| formula | symmetry | case | theory | calculated band gap E_g [eV] | experimental value |
|---|---|---|---|---|---|
| beta-Mg2Si | - | ε_[001] = -1.2%, uniaxial | r²SCANh | 0.7 | unstrained Mg2Si (antifluorite, Fm-3m): band gap 0.77 eV (0 K, indirect) |
| Co2CuPtTi2W2 | No. 69 | - | HSEsol | 0.0 | - |
| Pt3S8W | No. 164 | - | hybrid DFT (HSE06) | 0.0 | - |
| AlCsH6NaRb | No. 216 | - | hybrid DFT (HSE06) | 3.2 | - |
| SiO2 | P6322 | +3.38% shear strain between [11-20] and [1-100] | r²SCAN+D4 | 6.2 | unstrained SiO2 (quartz, P3121): band gap 9.0 eV (approximate) |
| CdS3Si | No. 148 | - | HSE06+D3 | 2.4 | - |
| CuYZn | No. 12 | - | hybrid DFT (HSE06) | 0.0 | - |
| Na2LuScSeS3 | Pm | - | PBEsol+SOC | 1.5 | - |